Formula	Symmetry	System	Theory	Remark	Result	experimental value
MnAl2O4 spinel	Fd-3m	neutral Mn vacancy, 28-atom cell	HSE06	-	calculated widest gap near the Fermi level 2.555 eV; calculated gap between filled and empty levels 0.000 eV; net spin moment of the cell 5 μB; largest spin moment on one atom 4.249 μB	-
ordered MoS0.5Se1.5	P3m1	S_{Se}^× defect (site 1 of 3), 24-atom supercell	HSE03	-	calculated widest gap near the Fermi level 1.042 eV; calculated gap between filled and empty levels 1.042 eV	-
SnSiC2	P63mc	Bi substituting for Sn, 12.5% Bi	rSCAN	-	calculated widest gap near the Fermi level 0.584 eV; calculated gap between filled and empty levels 0.000 eV	-
ordered Cd0.5Zn0.5Te	R3m	-	revPBE+D3(BJ)	-	calculated widest gap near the Fermi level 1.004 eV; calculated gap between filled and empty levels 1.004 eV	-
WMoSe2Te2	P3m1	-	r2SCAN	-	calculated widest gap near the Fermi level 0.834 eV; calculated gap between filled and empty levels 0.834 eV	-
KNaSe	F-43m	P_{Se} defect, 1/8 substitution	r2SCAN	-	calculated widest gap near the Fermi level 1.585 eV; calculated gap between filled and empty levels 0.000 eV	-
InGaAl2P4	Pm	Al_{In}^× defect, 32-atom supercell	PBE	-	calculated widest gap near the Fermi level 1.514 eV; calculated gap between filled and empty levels 1.514 eV	-
CuGaTi2O6	R3	Hg_{Ga} defect, 1/4 substitution	PBE	-	calculated widest gap near the Fermi level 1.149 eV; calculated gap between filled and empty levels 0.000 eV	-
ScIn2AlO6	R3	-	PBEsol	-	calculated widest gap near the Fermi level 2.856 eV; calculated gap between filled and empty levels 2.856 eV	-
ordered AlP0.5As0.5	P3m1	Ga_{Al} defect (site 3 of 6), 1/24 substitution	HSE06@PBE	-	calculated widest gap near the Fermi level 2.165 eV; calculated gap between filled and empty levels 2.165 eV	-
SiGeN2O	P21	As_{O} defect, doped with 25% arsenic	PBE+D3(BJ)	-	calculated widest gap near the Fermi level 1.719 eV; calculated gap between filled and empty levels 0.891 eV	-
SnGeSeTe	Pm	-	HSE06@PBE	-	calculated widest gap near the Fermi level 0.850 eV; calculated gap between filled and empty levels 0.850 eV	-
ordered GaSe0.25S0.75	P3m1	-	HSE06@PBE	-	calculated widest gap near the Fermi level 2.104 eV; calculated gap between filled and empty levels 2.104 eV	-
Li2InFeO4	F222	Ti_{Fe} defect, 1/4 substitution	PBE	doubtful: the moment doesn't fit the electron count, so bands are partly filled on this k-mesh	calculated widest gap near the Fermi level 0.709 eV; calculated gap between filled and empty levels 0.000 eV	-
willemite-II silicon nitride	-	-	HSE06@PBE	-	calculated widest gap near the Fermi level 5.492 eV; calculated gap between filled and empty levels 5.492 eV	Si3N4 (amorphous): band gap 5.0 eV (stoichiometric)
AlSb	F-43m	-	r2SCAN+D4	-	calculated widest gap near the Fermi level 1.552 eV; calculated gap between filled and empty levels 1.552 eV	band gap 1.58 eV (indirect)
titanium orthosilicate	F-43m	Si_{Ti}^× defect, 24-atom supercell	PBEsol	-	calculated widest gap near the Fermi level 3.681 eV; calculated gap between filled and empty levels 3.681 eV	-
ordered AlP0.75As0.25	I-42m	O_{i}^× defect, 40-atom supercell at -0.5% (001) epitaxial strain	PBEsol	-	calculated widest gap near the Fermi level 1.446 eV; calculated gap between filled and empty levels 1.446 eV	-
BiSbSTe2	-	2D slab	HSE06	-	calculated widest gap near the Fermi level 1.166 eV; calculated gap between filled and empty levels 1.166 eV	-
SnSi9	Cm	neutral Sn-on-Si antisite (site 9 of 9), 30-atom cell	PBE0	-	calculated widest gap near the Fermi level 1.176 eV; calculated gap between filled and empty levels 1.176 eV	-
HfZrTi2O8	Cm	V substituting for Ti (site 1 of 2), 1 in 6	HSE06	doubtful	calculated widest gap near the Fermi level 3.018 eV	-
Ga2Al2P3As	Amm2	-	LDA	-	calculated widest gap near the Fermi level 1.281 eV; calculated gap between filled and empty levels 1.281 eV	-
TiPN3	Amm2	-	HSE06	-	calculated widest gap near the Fermi level 1.693 eV; calculated gap between filled and empty levels 1.693 eV	-
ordered Sn0.25Ge0.375Si0.375	Pm	-	HSE06	-	calculated widest gap near the Fermi level 0.246 eV; calculated gap between filled and empty levels 0.246 eV	-
GeC3	P-4m2	neutral Ge vacancy, 32-atom cell	PBEsol	-	calculated widest gap near the Fermi level 1.369 eV; calculated gap between filled and empty levels 1.369 eV	-
PbSbS2Br	C2/m	-	r2SCAN	-	calculated widest gap near the Fermi level 1.421 eV; calculated gap between filled and empty levels 1.421 eV	-
ScAgP2S6	P-31c	La substituting for Sc, 1 in 4	r2SCAN+D3(BJ)	-	calculated widest gap near the Fermi level 2.126 eV; calculated gap between filled and empty levels 2.126 eV	-
hexagonal lithium phosphide	P63/mmc	with +2% equibiaxial strain applied parallel to (0001)	HSE06+D3(BJ)	-	calculated widest gap near the Fermi level 1.423 eV; calculated gap between filled and empty levels 1.423 eV	-
MgZn3S2Se2	Amm2	neutral S vacancy, 32-atom cell	HSE06@PBE	-	calculated widest gap near the Fermi level 2.562 eV; calculated gap between filled and empty levels 2.562 eV	-
wurtzite ZnSe	P63mc	-	HSE06	-	calculated widest gap near the Fermi level 2.554 eV; calculated gap between filled and empty levels 2.554 eV	band gap 2.8 eV (wurtzite, 0 K, direct)
ordered AlP0.75Sb0.25	Cm	P_{Al}^× defect (site 4 of 4), 32-atom supercell	r2SCAN	-	calculated widest gap near the Fermi level 0.543 eV; calculated gap between filled and empty levels 0.543 eV	-
zinc diselenite	Pbcn	Cl_{O} defect (site 1 of 3), 1/20 substitution	PBEsol	-	calculated widest gap near the Fermi level 2.006 eV; calculated gap between filled and empty levels 0.000 eV	-